DFT results

1. (211)-oriented CaMgGe3 surface in Pm-3n: r2SCAN meta-GGA surface energy γ 0.41 J/m^2
2. (120)-oriented GeSCl2 surface in Pna2_1: r2SCAN meta-GGA surface energy γ 0.01 J/m^2